## RuCo<sub>2</sub>NiSi<sub>8</sub> (space group Cm, #8)
r2SCAN meta-GGA results
near-Fermi-level density of states (DOS, window half-width ≈ 0.4 eV): 0.318 states/eV per atom

## ScTaMn<sub>4</sub> (space group P-6m2, #187), biaxially strained by +0.8% in the (0001) plane
DFT (PBEsol) results
near-Fermi-level density of states (DOS, window half-width ≈ 0.4 eV): 1.305 states/eV per atom
strain energy E<sub>s</sub>: 1.684 meV per atom
average in-plane stress (σ<sub>xx</sub> + σ<sub>yy</sub>)/2 (tensile > 0): 2.668 GPa

## Nb<sub>3</sub>CN<sub>2</sub> (space group C2/m, #12), biaxially strained by -0.75% in the (001) plane
DFT (PBEsol) results
near-Fermi-level density of states (DOS, window half-width ≈ 0.4 eV): 0.423 states/eV per atom
strain energy E<sub>s</sub>: 2.453 meV per atom
average in-plane stress (σ<sub>xx</sub> + σ<sub>yy</sub>)/2 (tensile > 0): -4.708 GPa

## HfTa<sub>2</sub>NbO<sub>8</sub> (space group Imm2, #44)
rev-vdW-DF2 results
near-Fermi-level density of states (DOS, window half-width ≈ 0.4 eV): 0.360 states/eV per atom

## NbTi<sub>3</sub>O<sub>8</sub> (space group C2/m, #12), biaxially strained by -3% in the (001) plane
GFN1-xTB (tight binding) results
near-Fermi-level density of states (DOS, window half-width ≈ 0.4 eV): 0.382 states/eV per atom
strain energy E<sub>s</sub>: 12.26 meV per atom
average in-plane stress (σ<sub>xx</sub> + σ<sub>yy</sub>)/2 (tensile > 0): -7.269 GPa

## ordered MoS<sub>0.75</sub>Te<sub>1.25</sub> (space group Pm, #6), (001) biaxial strain, ε<sub>∥</sub> = +3%, ε<sub>⊥</sub> = 0
vdW-DF-cx results
near-Fermi-level density of states (DOS, window half-width ≈ 0.4 eV): 0.412 states/eV per atom

## Ga<sub>3</sub>Al<sub>3</sub>N<sub>5</sub>As (space group Cm, #8), biaxially strained by +2% in the (001) plane
r2SCAN meta-GGA results
near-Fermi-level density of states (DOS, window half-width ≈ 0.4 eV): 0.033 states/eV per atom

## Fe<sub>6</sub>CoPt<sub>5</sub> (space group P4/mmm, #123), in the Fe<sub>6</sub>CoNi<sub>5</sub> lattice
DFT (PBE) results
near-Fermi-level density of states (DOS, window half-width ≈ 0.4 eV): 0.951 states/eV per atom
spin polarization P close to the Fermi level: 12.56 %
highest spin moment of any atom: 2.451 μ_B

## WHf<sub>2</sub>VO<sub>8</sub> (space group Pm, #6), in the WTi<sub>2</sub>VO<sub>8</sub> lattice
r2SCAN meta-GGA results
near-Fermi-level density of states (DOS, window half-width ≈ 0.4 eV): 0.207 states/eV per atom
spin polarization P close to the Fermi level: 66.79 %
highest spin moment of any atom: 1.295 μ_B

## Hf<sub>5</sub>ZrN<sub>6</sub> (space group P2/m, #10), biaxially strained by +2% in the (001) plane
r2SCAN meta-GGA results
near-Fermi-level density of states (DOS, window half-width ≈ 0.4 eV): 0.283 states/eV per atom
average in-plane stress (σ<sub>xx</sub> + σ<sub>yy</sub>)/2 (tensile > 0): 9.525 GPa

## Mo<sub>5</sub>B<sub>6</sub> (space group Cmmm, #65), biaxially strained by +1.5% in the (001) plane
r2SCAN meta-GGA results
near-Fermi-level density of states (DOS, window half-width ≈ 0.4 eV): 0.374 states/eV per atom

## Ta2TiMoS8 (space group Pmm2), +1% biaxial strain in the (010) plane, other dimensions held
r²SCAN+D3(BJ) results
near-Fermi-level density of states (DOS, window half-width ≈ 0.4 eV): 0.570 states/eV per atom
strain energy E<sub>s</sub>: 2.766 meV per atom
average in-plane stress (σ<sub>xx</sub> + σ<sub>yy</sub>)/2 (tensile > 0): 2.494 GPa

## Fe3C (space group Pnma)
PW91 results
near-Fermi-level density of states (DOS, window half-width ≈ 0.4 eV): 0.958 states/eV per atom
spin polarization P close to the Fermi level: -5.57 %
highest spin moment of any atom: 1.852 μ_B

## TaMoCo4 (space group P-6m2)
DFT (PBE) results
near-Fermi-level density of states (DOS, window half-width ≈ 0.4 eV): 1.493 states/eV per atom

## ordered WNbSe<sub>3.5</sub>Te<sub>0.5</sub> (space group Pm, #6)
DFT (PBE) results
near-Fermi-level density of states (DOS, window half-width ≈ 0.4 eV): 0.456 states/eV per atom

## InLiO (space group P4/mmm, #123)
DFT-LDA results
near-Fermi-level density of states (DOS, window half-width ≈ 0.4 eV): 0.155 states/eV per atom

## In<sub>2</sub>Al<sub>4</sub>N<sub>5</sub>Sb (space group P3m1, #156)
rev-vdW-DF2 results
near-Fermi-level density of states (DOS, window half-width ≈ 0.4 eV): 0.114 states/eV per atom

## BiPd (space group Cmc2<sub>1</sub>, #36), (001) biaxial strain, ε<sub>∥</sub> = +1%, ε<sub>⊥</sub> = 0
DFT (PBE) results
near-Fermi-level density of states (DOS, window half-width ≈ 0.4 eV): 0.478 states/eV per atom
average in-plane stress (σ<sub>xx</sub> + σ<sub>yy</sub>)/2 (tensile > 0): 1.806 GPa

## ordered PtS<sub>0.75</sub>Se<sub>0.75</sub>Te<sub>0.5</sub> (space group Pm, #6), [010] axis strained uniaxially by +1.6%
DFT-LDA results
near-Fermi-level density of states (DOS, window half-width ≈ 0.4 eV): 0.253 states/eV per atom

## ordered W<sub>0.75</sub>Mo<sub>0.25</sub>Te<sub>2</sub> (space group Pm, #6), uniaxial [001] strain of +2.25%, laterally clamped
PBE+D3(BJ) results
near-Fermi-level density of states (DOS, window half-width ≈ 0.4 eV): 0.305 states/eV per atom
strain energy E<sub>s</sub>: 1.659 meV per atom
stress along the uniaxial loading direction (positive for tension): 0.772 GPa

## PtCu<sub>3</sub>Al<sub>8</sub> (space group C222, #21), biaxially strained by +1.5% in the (001) plane
DFT-LDA results
near-Fermi-level density of states (DOS, window half-width ≈ 0.4 eV): 0.388 states/eV per atom

## Mn<sub>3</sub>Co<sub>6</sub>Ga<sub>2</sub>Ge (space group P-3m1, #164), uniaxial [11-20] strain of -4.5%, laterally clamped
DFT (PBE) results
remark: doubtful
near-Fermi-level density of states (DOS, window half-width ≈ 0.4 eV): 0.495 states/eV per atom
spin polarization P close to the Fermi level: 68.67 %
strain energy E<sub>s</sub>: 28.99 meV per atom

## SeMoO<sub>6</sub> (space group P6/mmm, #191), in the WMoO<sub>6</sub> lattice
DFT (PBEsol) results
remark: doubtful
near-Fermi-level density of states (DOS, window half-width ≈ 0.4 eV): 0.352 states/eV per atom

## PdNiSi<sub>2</sub> (space group Pmm2, #25)
r2SCAN meta-GGA results
near-Fermi-level density of states (DOS, window half-width ≈ 0.4 eV): 0.262 states/eV per atom